SevenNet-0 (machine-learned potential) run on LuMoN3 (R3c) finished: formation energy per atom = -0.91 eV atom⁻¹